| Formula | Symmetry | Theory | Remark | Magnetic moment [Bohr magnetons per atom] |
|---|---|---|---|---|
| C8H | P-3m1 | r²SCAN+rVV10 | - | 0.00 |
| As3BiO6 | P212121 | r2SCAN meta-GGA | - | 0.00 |
| Ba2Pb4(OH)2S5 | R-3m | vdW-DF3-opt2 | - | 0.00 |
| LaLiNi | P-62m | r2SCAN meta-GGA | - | 0.00 |
| Al3C3Y | Pnma | r²SCAN+rVV10 | - | 0.00 |
| C5Ta5Zr | C2/m | r2SCAN meta-GGA | - | 0.00 |
| F8NiTi | C2 | r²SCAN+rVV10 | - | 0.00 |
| LaOPRh | P4/nmm | r2SCAN meta-GGA | the magnetic order is undecided | 0.09 |